formula & space group & functional & remark & formation energy from the elements [eV per atom] & experiment \\
\hline
SrGaTaSe5 & C2/c & r²SCAN & - & -1.09 & - \\
Ir2NiCuAl4 & Cmmm & vdW-DF2 & - & -0.67 & - \\
PbSn₃S₄ & No. 65 & LAK & - & -0.47 & - \\
Ga2AlN2Sb & Cm & HSE & - & -0.31 & - \\
Ta₂Al₃ & No. 83 & rSCAN & - & -0.29 & Ta2Al3 (phase not stated): formation enthalpy = -94.6 kJ/mol (298 K, Knudsen effusion mass spectrometry) \\
AuInTe₂ & No. 121 & MS2 & doubtful: it includes the strain energy of another functional's geometry & -0.19 & - \\
V₄GaGe & No. 123 & GGA-PBEsol & - & -0.30 & - \\
In2Ga2S3Te & P3m1 & HSE06+D3(BJ) & - & -0.62 & - \\
CaIn₂GaAl & No. 119 & GGA-PBEsol & - & -0.19 & - \\
Y2ScGaN4 & R3m & PET-OMAD-S+D3(BJ) (machine-learned potential) & - & -1.56 & - \\
MgNi₂Ga & No. 123 & LDA & doubtful: it includes the strain energy of another functional's geometry & -0.32 & - \\
Hf₂SnSSe₅ & No. 156 & rVV10 & - & -1.01 & - \\